Simulation summary

Ga5AlPSb5 [P3m1] (in the Ga5AlPAs5 lattice) was studied in rev-vdW-DF2, where its density of states within about 0.4 eV of the Fermi energy equals 0.069 states/eV per atom.